Computed values

We ran RPBE on r²SCAN+rVV10 geometries on single Pb atom on free-standing monolayer 1H-MoTe2 with one Te of the top layer substituted by O (remark: the same calculation in r2SCAN+rVV10 missed its lab check) and found that its binding strength at the deepest site, measured from the isolated atom (positive if bound) is 0.55 eV and its energy of the lowest-energy site referenced to the adatom on the pristine sheet is 0.10 eV.